When the reaction O-H* + Ru(tmm)(CO)3 → O-Ru(CO)3(tmm·H)* (Ru(tmm)(CO)3 = tricarbonyl(trimethylenemethane)ruthenium) at a full inhibitor layer of CF3COOH (bound by CF3COOH + OH* → C2O2F3* + H2O; 3.4 per nm²), less one molecule per cell, on amorphous SiO2 surface with an OH density of 4.1 nm⁻² (1.45 nm² supercell) is calculated with ωB97M-V//r2SCAN+rVV10 (remark: not checked against measurements; from a constrained structure, not a true saddle; one patch of a glass that a learned potential made; the slab has a lower form), the ΔETS (vs. separated reactants) is 0.73 eV, the ΔE‡ (from the adsorbed state) is 1.40 eV and the TS energy on the inhibited surface relative to that on the uninhibited surface, each at its best site is 0.60 eV.